Calculated properties

| Formula | Space group | Case | Method | Remark | Result |
|---|---|---|---|---|---|
| Hf at the Σ17 (410)[001] symmetric tilt grain boundary in fcc Cu | - | substituting for Cu 1.5 Å from the boundary plane, one solute atom per 0.79 nm² | DFT (r2SCAN) | this method missed its lab check | segregation energy from a substitutional site in bulk Cu (negative if bound) -0.29 eV |
| amorphous indium-zinc oxide (1:1 In:Zn) | - | In atom (bonded to 6 O; 3.09 Å from the defect) at interstitial H (charge +1; as a hydroxyl; nearest metals In at 2.6 Å, In at 2.7 Å, In at 2.7 Å, In at 2.8 Å and In at 2.9 Å) | LAK on r2SCAN geometries | such values missed their lab check, which had only other elements; a learned potential made the glass | quadrupole coupling C_Q of ¹¹⁵In 149 MHz |
| reaction [Ti(H3SiO4)(OH)5]²⁻ + H4SiO4 ⇌ [TiO(H3SiO4)2(OH)2]²⁻ + 2 H2O in aqueous solution | - | ligand, in any protonation state: silicate | DLPNO-CCSD(T)/CBS//B3LYP-D4 plus ωB97M-V/SMD solvation with no outer waters | not checked against measurements, and ωB97M-V/SMD's mean absolute error on binding constants is 9.3 log units | log10 of the equilibrium constant at 25 °C 12.1 |
| IrO2 (iridium oxide) | P42/mnm | Cr_i migration | optB86b-vdW on r2SCAN geometries | not checked against measurements | migration barrier (along [001]) 0.40 eV; migration barrier (in all three dimensions) 1.92 eV; solution energy at the highest saddle (against bulk Cr) 1.46 eV |
| an O vacancy near the interface of amorphous Al2O3 on β-Ga2O3(-201) | - | 3.3 Å into the β-Ga2O3 from interface 1, at a site bonded to 3 Ga | TASK | one site in one model; the same calculation in HSE06 missed its lab check | transition level above valence band of β-Ga2O3 (+2/0) 2.32 eV |
| amorphous Al2O3 with 7.2 OH per nm² | - | surface Al atom (bonded to 5 O, and to O of the adsorbate; 1.9 Å below the adsorbate-free surface's top heavy atom) beside intact adsorbed SiPh(OMe)3, coverage 0.45 per nm² | PBEsol ΔSCF on r2SCAN+rVV10 geometries | its lab check passed, but had no case like this; one small patch, and a learned potential made the glass; the surface is metastable, as it has a lower form | core-level Al 2p3/2 binding-energy shift (relative to the substrate's own line) 0.75 eV |
| amorphous La2Si2O7 | - | reaction Si-O + CH3OH → Si-OCH3 + H-O of one molecule with one Si-O bond, at one 1.62 Å bond picked for a low transition state, with the attacked Si bonded to 4 O, and the leaving O to 1 Si and 2 La at angles of 85° and 125° to the bond, with the molecule beside it, before it reacts | r2SCAN+rVV10 | a learned potential made the glass; other bonds change too | Bader charge of the attacked Si 3.20 e; Bader charge of the leaving O -1.56 e; Bader charge of the molecule's O -1.25 e; Bader charge of the transferred H 0.66 e |
| baddeleyite-type hafnia | - | complex of a zirconium substitutional on hafnium and a niobium substitutional on hafnium, charge -1, spin 1, about C1 symmetry, nucleus: Hf with 7 O at 2.06 to 2.25 Å, 3.39 Å from the atom with the most spin | r2SCAN on HSE06 geometries | - | net spin on the atom (in its Voronoi cell) 0.009 electrons |